Computed values

According to rev-vdW-DF2, CCHCHCHCC/Cu(111) has a closest C(ads)–Cu(surf) contact of 1.93 Å, a longest C-C bond length in the adsorbate of 1.42 Å and a longest C-H bond length in the adsorbate of 1.10 Å.